CsHgBiF6 (P312) by HSE12+SOC => computed band-gap energy 5.18 eV